DFT results

We ran HSE06 on a neutral Pb vacancy (site 3 of 8) in Pb8S3Se3Te2 (Pm) (32-atom cell, from the pure elements) (remark: doubtful: it includes the strain energy of another functional's geometry) and found that its defect formation energy is 2.51 eV.